First-principles data

BaCuSn2 [R-3m] by r²SCAN+SOC → average volume per atom 28.0 Å^3/atom
monoclinic Na4AgF4Br [Cm] by r2SCAN → avg. distance from Ag to its 6 NNs 2.574 Å, avg. distance from Na to its 6 NNs 2.518 Å